| Crystal | System | Theory | Remark | (+2/0) charge transition level above the VBM of amorphous Al2O3 [eV] |
|---|---|---|---|---|
| oxygen vacancy near the a-Al2O3/a-SiO2 interface | 3.0 Å deep in the a-SiO2 layer measured from interface 2, bonded to 2 Si | TASK | one site in one model; not converged with the cell's size; the same calculation in HSE06 missed its lab check | 1.39 |